crystal & system & functional & d(Cl–As) at the TS (bond formed) [Å] & d(H–As) at the TS (bond formed) [Å] & d(Cl–H) at the TS (bond cleaved) [Å] & lower-bound estimate of the transition structure's imaginary frequency [1/cm] \\
\hline
bare (111)B face of InAs reconstructed with 2×2 periodicity & reaction HCl(g) → Cl* + H* (dissociative adsorption) at two atoms of one trimer (bare As and bare As), 1.92 nm² cell & r2SCAN+rVV10 & 2.93 & 1.53 & 2.15 & 420 \\